crystal & space group & system & functional & remark & result \\
\hline
cubic titanium nitride (TiN) & Fm$\bar{3}$m & interstitial sulfur (S$_\text{i}$) diffusion, at rest S takes a site of N and pushes that atom out, under 1 bar each of H2S and H2, as if the solution stayed dilute and no compound formed & RPBE + harmonic transition-state theory on rescaled r2SCAN geometries and vibrations & not checked against measurements; the small cell strains the interstitial, raising its energy; the small cell strains the saddle, raising its energy & log10 of the permeability in atoms/(m s) (100 °C) -114.3; log10 of the permeability in atoms/(m s) (400 °C) -54.4; log10 of the permeability in atoms/(m s) (800 °C) -26.5 \\
orthorhombic rhodium silicide (RhSi) & Pnma & interstitial oxygen (O$_\text{i}$) diffusion, along the fastest direction [010], p(O$_2$) = 1 bar, assuming a dilute solution and no compound formation & r2SCAN + harmonic transition-state theory & not checked against measurements; rough, as the barrier is comparable to kT & log10 of the permeability in atoms/(m s) (100 °C) 12.3; log10 of the permeability in atoms/(m s) (400 °C) 14.6; log10 of the permeability in atoms/(m s) (800 °C) 15.7 \\
cubic rhodium aluminide (RhAl) & Pm$\bar{3}$m & interstitial hydrogen (H$_\text{i}$) diffusion, tunneling neglected, 1 bar H$_2$, assuming a dilute solution and no compound formation & r2SCAN+rVV10 + harmonic transition-state theory on rescaled r2SCAN geometries and vibrations & not checked against measurements & log10 of the permeability in atoms/(m s) (100 °C) -4.4; log10 of the permeability in atoms/(m s) (400 °C) 6.3; log10 of the permeability in atoms/(m s) (800 °C) 11.2 \\
NiAl & Pm-3m & S migration by the interstitial mechanism, under 1 bar of S2, as if the solution stayed dilute and no compound formed & r2SCAN+rVV10 + harmonic transition-state theory on rescaled r2SCAN geometries and vibrations & not checked against measurements; the small cell strains the saddle, raising its energy & log10 of the permeability in atoms/(m s) (100 °C) -35.8; log10 of the permeability in atoms/(m s) (400 °C) -12.0; log10 of the permeability in atoms/(m s) (800 °C) -0.9 \\
Ni3Al & Pm-3m & O migration by the interstitial mechanism, under 1 bar of O2, as if the solution stayed dilute and no compound formed & PBEsol + harmonic transition-state theory on rescaled r2SCAN geometries and vibrations & not checked against measurements; run without spin, though r2SCAN would give the crystal moments & log10 of the permeability in atoms/(m s) (800 °C) 15.4 \\
cubic tungsten (W) & Im$\bar{3}$m & interstitial iodine (I$_\text{i}$) diffusion, I2 atmosphere at 1 bar, treated as a dilute solid solution with no compound precipitation & r2SCAN + harmonic transition-state theory & not checked against measurements; the small cell strains the interstitial, raising its energy; the small cell strains the saddle, raising its energy & log10 of the permeability in atoms/(m s) (100 °C) -188.1; log10 of the permeability in atoms/(m s) (400 °C) -96.7; log10 of the permeability in atoms/(m s) (800 °C) -54.3 \\
cubic cobalt aluminide (CoAl) & Pm$\bar{3}$m & interstitial fluorine (F$_\text{i}$) diffusion, F$_2$ atmosphere at 1 bar, treated as a dilute solid solution with no compound precipitation & PBEsol + harmonic transition-state theory on rescaled r2SCAN geometries and vibrations & not checked against measurements; run without spin, though r2SCAN would give the crystal moments & log10 of the permeability in atoms/(m s) (100 °C) -2.8; log10 of the permeability in atoms/(m s) (400 °C) 6.6; log10 of the permeability in atoms/(m s) (800 °C) 11.1 \\
Cu & Fm-3m & H migration by the interstitial mechanism, no tunneling, under 1 bar of H2, as if the solution stayed dilute and no compound formed & RPBE + harmonic transition-state theory on rescaled r2SCAN geometries and vibrations & the same calculation in r2SCAN missed its lab check on activation energies & log10 of the permeability in atoms/(m s) (100 °C) 6.8; log10 of the permeability in atoms/(m s) (400 °C) 12.4; log10 of the permeability in atoms/(m s) (800 °C) 15.1 \\
cubic RuTi & Pm$\bar{3}$m & interstitial hydrogen (H$_\text{i}$) diffusion, tunneling neglected, 1 bar H$_2$, assuming a dilute solution and no compound formation & PBEsol + harmonic transition-state theory on rescaled r2SCAN geometries and vibrations & not checked against measurements & log10 of the permeability in atoms/(m s) (100 °C) 9.4; log10 of the permeability in atoms/(m s) (400 °C) 13.9; log10 of the permeability in atoms/(m s) (800 °C) 16.0 \\
hexagonal Ti$_2$AlN & P6$_3$/mmc & interstitial hydrogen (H$_\text{i}$) diffusion, in the (001) plane, along the overall fastest direction, excluding tunneling, 1 bar H$_2$ atmosphere, hypothetical dilute solution without compound formation & RPBE + harmonic transition-state theory on rescaled r2SCAN geometries and vibrations & not checked against measurements & log10 of the permeability in atoms/(m s) (100 °C) 10.3; log10 of the permeability in atoms/(m s) (400 °C) 14.2; log10 of the permeability in atoms/(m s) (800 °C) 16.0 \\
cubic IrAl & Pm$\bar{3}$m & interstitial hydrogen (H$_\text{i}$) diffusion, tunneling neglected, 1 bar H$_2$, assuming a dilute solution and no compound formation & r2SCAN + harmonic transition-state theory & not checked against measurements; the real crystal is probably full of vacancies, unlike this ideal one & log10 of the permeability in atoms/(m s) (100 °C) -12.5; log10 of the permeability in atoms/(m s) (400 °C) 1.8; log10 of the permeability in atoms/(m s) (800 °C) 8.4 \\
cubic platinum (Pt) & Fm$\bar{3}$m & interstitial boron (B$_\text{i}$) diffusion, p(B$_2$H$_6$) = p(H$_2$) = 1 bar, assuming a dilute solution and no compound formation & PBEsol + harmonic transition-state theory on rescaled r2SCAN geometries and vibrations & the same calculation in r2SCAN missed its lab check on diffusivities; run without spin, though r2SCAN would give the crystal moments; beyond the dilute limit, so only a formal value & log10 of the permeability in atoms/(m s) (100 °C) 14.2; log10 of the permeability in atoms/(m s) (400 °C) 20.2; log10 of the permeability in atoms/(m s) (800 °C) 23.2 \\
cubic molybdenum (Mo) & Im$\bar{3}$m & interstitial chlorine (Cl$_\text{i}$) diffusion, Cl$_2$ atmosphere at 1 bar, treated as a dilute solid solution with no compound precipitation & RPBE + harmonic transition-state theory on rescaled r2SCAN geometries and vibrations & not checked against measurements & log10 of the permeability in atoms/(m s) (100 °C) -69.7; log10 of the permeability in atoms/(m s) (400 °C) -30.9; log10 of the permeability in atoms/(m s) (800 °C) -12.9 \\
Ni2Si & Pnma & F migration by the interstitial mechanism, in the fastest direction, along [010], under 1 bar of F2, as if the solution stayed dilute and no compound formed & PBEsol + harmonic transition-state theory on rescaled r2SCAN geometries and vibrations & not checked against measurements & log10 of the permeability in atoms/(m s) (100 °C) -4.9; log10 of the permeability in atoms/(m s) (400 °C) 5.1; log10 of the permeability in atoms/(m s) (800 °C) 9.8 \\
trigonal ditantalum nitride (Ta$_2$N) & P$\bar{3}$1m & interstitial chlorine (Cl$_\text{i}$) diffusion, at rest Cl takes a site of N and pushes that atom out, in the fastest direction, within the (001) plane, under 1 bar of Cl2, as if the solution stayed dilute and no compound formed & r2SCAN+rVV10 + harmonic transition-state theory on rescaled r2SCAN geometries and vibrations & not checked against measurements; the lowest interstitial has a host atom off its site, which may take a high barrier to reach; the small cell strains the saddle, raising its energy; reaching this path from the most stable site may cost more & log10 of the permeability in atoms/(m s) (100 °C) -60.9; log10 of the permeability in atoms/(m s) (400 °C) -26.3; log10 of the permeability in atoms/(m s) (800 °C) -10.2 \\
tetragonal copper dialuminide (CuAl$_2$) & I4/mcm & interstitial phosphorus (P$_\text{i}$) diffusion, along the fastest direction [001], p(P2) = 1 bar, assuming a dilute solution and no compound formation & RPBE + harmonic transition-state theory on rescaled r2SCAN geometries and vibrations & not checked against measurements & log10 of the permeability in atoms/(m s) (100 °C) 9.9; log10 of the permeability in atoms/(m s) (400 °C) 13.4; log10 of the permeability in atoms/(m s) (800 °C) 15.0 \\
Al3Sc & Pm-3m & S migration by the interstitial mechanism, under 1 bar of S2, as if the solution stayed dilute and no compound formed & r2SCAN + harmonic transition-state theory & not checked against measurements & log10 of the permeability in atoms/(m s) (100 °C) -14.7; log10 of the permeability in atoms/(m s) (400 °C) -0.3; log10 of the permeability in atoms/(m s) (800 °C) 6.4 \\
tetragonal titanium aluminide (TiAl) & P4/mmm & interstitial sulfur (S$_\text{i}$) diffusion, along the fastest direction [001], p(S$_2$) = 1 bar, assuming a dilute solution and no compound formation & PBEsol + harmonic transition-state theory on rescaled r2SCAN geometries and vibrations & not checked against measurements; run without spin, though r2SCAN would give the crystal moments & log10 of the permeability in atoms/(m s) (800 °C) 11.9 \\
hexagonal ruthenium (Ru) & P6$_3$/mmc & interstitial fluorine (F$_\text{i}$) diffusion, along the fastest direction [001], p(F$_2$) = 1 bar, assuming a dilute solution and no compound formation & RPBE + harmonic transition-state theory on rescaled r2SCAN geometries and vibrations & not checked against measurements; reaching this path from the most stable site may cost more & log10 of the permeability in atoms/(m s) (100 °C) -37.9; log10 of the permeability in atoms/(m s) (400 °C) -13.1; log10 of the permeability in atoms/(m s) (800 °C) -1.6 \\
cubic palladium (Pd) & Fm$\bar{3}$m & interstitial carbon (C$_\text{i}$) diffusion, p(CH$_4$) = p(H$_2$) = 1 bar, assuming a dilute solution and no compound formation & r2SCAN+rVV10 + harmonic transition-state theory on rescaled r2SCAN geometries and vibrations & the same calculation in r2SCAN missed its lab check on diffusivities; run without spin, though r2SCAN would give the crystal moments & log10 of the permeability in atoms/(m s) (100 °C) -5.8; log10 of the permeability in atoms/(m s) (400 °C) 9.2 \\
cubic nickel (Ni) & Fm$\bar{3}$m & interstitial oxygen (O$_\text{i}$) diffusion, ferromagnetic, H$_2$O and H$_2$ partial pressures of 1 bar each, assuming a dilute solution and no compound formation & r2SCAN + harmonic transition-state theory on rescaled RPBE geometries and vibrations & the same calculation in RPBE missed its lab check on diffusivities; this functional tends to overestimate metals' moments & log10 of the permeability in atoms/(m s) (100 °C) -27.0; log10 of the permeability in atoms/(m s) (400 °C) -5.8; log10 of the permeability in atoms/(m s) (800 °C) 4.2 \\
cubic trinickel silicide (Ni$_3$Si) & Pm$\bar{3}$m & interstitial hydrogen (H$_\text{i}$) diffusion, tunneling neglected, 1 bar H$_2$, assuming a dilute solution and no compound formation & r2SCAN+rVV10 + harmonic transition-state theory on rescaled r2SCAN geometries and vibrations & not checked against measurements; beyond the dilute limit, so only a formal value & log10 of the permeability in atoms/(m s) (100 °C) 2.8 \\
cubic vanadium (V) & Im$\bar{3}$m & interstitial hydrogen (H$_\text{i}$) diffusion, tunneling neglected, 1 bar H$_2$, assuming a dilute solution and no compound formation & r2SCAN+rVV10 + harmonic transition-state theory on rescaled r2SCAN geometries and vibrations & the same calculation in r2SCAN missed its lab check on activation energies; run without spin, though r2SCAN would give the crystal moments; rough, as the barrier is comparable to kT; beyond the dilute limit, so only a formal value & log10 of the permeability in atoms/(m s) (100 °C) 24.1; log10 of the permeability in atoms/(m s) (400 °C) 21.9; log10 of the permeability in atoms/(m s) (800 °C) 20.9 \\
TiAlN2 & I41/amd & F migration by the interstitial mechanism, at rest F takes a site of N and pushes that atom out, in the fastest direction, along [001], under 1 bar each of HF and H2, as if the solution stayed dilute and no compound formed & PBEsol + harmonic transition-state theory on rescaled r2SCAN geometries and vibrations & not checked against measurements; reaching this path from the most stable site may cost more & log10 of the permeability in atoms/(m s) (100 °C) -61.5; log10 of the permeability in atoms/(m s) (400 °C) -26.6; log10 of the permeability in atoms/(m s) (800 °C) -10.3 \\